H2MoSr2 (Fmmm) by r2SCAN -> magnetic moment 0.89 μ_B/atom
BaCu3O4 (Cmmm), +2% (010) biaxial strain by PBEsol+D3(BJ) -> magnetic moment 0.06 μ_B/atom
Au2CeMg (Fm-3m) by WC -> magnetic moment 0.15 μ_B/atom
Co2Gd2Mn (Immm) by r2SCAN (remark: not the ground state) -> magnetic moment 3.95 μ_B/atom
cubic Mn2RuSn (F-43m), at the lattice parameters of Mn2FeSn by r2SCAN -> magnetic moment 2.00 μ_B/atom
Mo2Ru3Ni (P-6m2) by LDA -> magnetic moment 0.00 μ_B/atom
FePt2Ti (Fmmm) by r²SCAN+rVV10 -> magnetic moment 0.67 μ_B/atom
Co2NiRu2 (P2/m), -3% (001) biaxial strain by PBEsol -> magnetic moment 0.70 μ_B/atom
Fe5Ni (P4/mmm), -3% uniaxial strain along [001] by SCAN+rVV10 (remark: not the ground state) -> magnetic moment 2.43 μ_B/atom
Cs2CuF6K double perovskite by PBEsol -> magnetic moment 0.20 μ_B/atom
FeRuTaZn (Imm2) by r2SCAN -> magnetic moment 0.24 μ_B/atom
Ag2CuFe (P4/mmm) by HSE06 -> magnetic moment 0.83 μ_B/atom
Co3Si2 (R-3m), at the lattice parameters of Co3Ge2 by HSE06 -> magnetic moment 1.01 μ_B/atom
BaGeMn (P4/nmm), -2% (100) biaxial strain by r²SCAN+rVV10 -> magnetic moment 1.33 μ_B/atom
Ni2In-type CoGeMn by AM05 -> magnetic moment 1.09 μ_B/atom [experimental value: saturation moment per atom = 0.92 μB (Ni2In type)]
WNi3 (R-3m) by LDA -> magnetic moment 0.00 μ_B/atom